Computed values

compound	symmetry	system	functional	result
tetragonal NiFePt2Ca4N2	#139	+1.6% biaxial strain in the (001) plane	MACE-MPA-0 (machine-learned potential)	energy relative to the unstrained cell 5.001 meV/atom; mean in-plane stress, positive in tension 2.768 GPa
chalcopyrite copper indium diselenide	-	+0.8% uniaxial strain along [110]	r2SCAN meta-GGA	energy relative to the unstrained cell 0.316 meV/atom; uniaxial stress, positive in tension 0.511 GPa
Si2CSn	Fmm2	+1.5% biaxial strain in the (010) plane	DFT (PBEsol)	energy relative to the unstrained cell 5.022 meV/atom; mean in-plane stress, positive in tension 2.948 GPa
NaLiSrSiO4	I-4	-3% biaxial strain in the (001) plane, other dimensions held	AM05	energy relative to the unstrained cell 15.66 meV/atom; mean in-plane stress, positive in tension -7.608 GPa
Cu2GeS3	Imm2	-2.25% uniaxial strain along [010], other dimensions held	MACE-MPA-0 (machine-learned potential)	energy relative to the unstrained cell 3.783 meV/atom; uniaxial stress, positive in tension -2.914 GPa
monoclinic Na2KPO3S	#8	-1% biaxial strain in the (001) plane	MACE-MPA-0 (machine-learned potential)	energy relative to the unstrained cell 0.570 meV/atom; mean in-plane stress, positive in tension -0.537 GPa
thortveitite-type scandium disilicate	-	-0.5% uniaxial strain along [001]	optB86b-vdW	energy relative to the unstrained cell 0.173 meV/atom; uniaxial stress, positive in tension -0.823 GPa
tetragonal Al2GaN3	#139	+0.8% biaxial strain in the (001) plane	PET-OMAD-S (machine-learned potential)	energy relative to the unstrained cell 1.401 meV/atom; mean in-plane stress, positive in tension 3.160 GPa